DD-r2SCANH gives ordered ScBr2I0.5Cl0.5 [Cm, #8] a calculated Eg (direct) of 5.124 eV.
PBEsol gives TiNb5W2Al4 [I4mm] (+1.2% shear strain between [110] and [001]) a density of electronic states g(E) within roughly 0.4 eV on either side of the Fermi level of 0.752 states/eV per atom, an E_strain of 0.519 meV/atom and a shear stress of 0.853 GPa.
PET-MAD-S 1.6 (machine-learned potential) gives BaYCuSe3 [Cmcm] a cell volume per atom of 26 A^3/atom.
HISS+SOC predicts that K2ZnPbO4 [P2/m, #10] has a transverse sound velocity vt of the polycrystalline aggregate of 2.665 km/s and a ΘD (elastic) of 368.8 K.